Calculations on hydrogen in an interstitial position next to a substitutional titanium impurity at the aluminum site in wurtzite AlN (P6₃mc) (charge +1, spin 1/2, about Cs symmetry, nucleus: Al with 4 N at 1.89 to 1.90 Å, 3.2 Å from the atom with the most spin, mean of 2 alike) with DD-PBE0 on HSE06 geometries (remark: this charge is never the stable one) yield an aluminum-27 nuclear quadrupole coupling eQV_zz/h of 1.40 MHz and an integrated spin magnetization in the atom's Voronoi volume of 0.003 electrons.

Calculations on C on Al's site next to a vacancy of Al in α-Al2O3 (R-3c) (charge +2, spin 2, about C1 symmetry, nucleus: Al with 6 O at 1.83 to 2.01 Å, 1.86 Å from the atom with the most spin) with r2SCAN on HSE06 geometries (remark: the ground state is unsure) yield an aluminum-27 nuclear quadrupole coupling eQV_zz/h of -2.64 MHz and an integrated spin magnetization in the atom's Voronoi volume of -0.007 electrons.